Crystal, Symmetry, Case, Functional, Remark, Result
SnGeN2, "Ima2, #46", "Bi_Sn center, site fraction 1/8", LDA, doubtful, total spin moment per cell 0.370 Bohr magnetons; maximum local spin moment 0.137 Bohr magnetons
RbKNaReO4, I-4, -, PBEsol, -, elastic tensor component C44 16.33 GPa; highest Γ-point phonon frequency of the simulation cell 840.8 1/cm; isotropic Poisson ratio (VRH) 0.292; longitudinal wave velocity of the polycrystalline aggregate 3.640 km/s; transverse elastic wave velocity in the polycrystal 1.974 km/s; Debye temperature from elastic constants 251.4 K
CaNiCN, -, "(100) film, about 9 Å thick (on the ordered crystal's own axes), with Pb for the outermost Ca", LDA, -, vacuum work function 4.08 eV
InGa3N2Sb2, C2, "Zn substituting for In, 1 in 4", PET-MAD-S 1.6 (machine-learned potential), -, substitution energy -0.05 eV
CaYS2, "C2/m, #12", -, PET-OMat-S (machine-learned potential), -, G_Hill 45.62 GPa; Hill-averaged Young's modulus 112.8 GPa; elastic tensor component C11 129.1 GPa; elastic tensor component C12 35.73 GPa; elastic tensor component C13 49.31 GPa; elastic tensor component C33 114.8 GPa
Rb2Cd2SSe2, "C2/m, #12", "(110) face, d_slab = 8.1 Å", HISS, -, valence band maximum below the vacuum level 5.05 eV
Bi3Se3O, "P6_3/m, #176", "(0001) face, d_slab = 9.0 Å", r2SCAN+rVV10, -, DOS near E_F (about ±0.2 eV) 0.259 states/eV per atom
NbOBr3, "P-42_1m, #113", "neutral V_Br center (1-fold site), 40-atom supercell, elemental reference states", rVV10, -, E_f 2.28 eV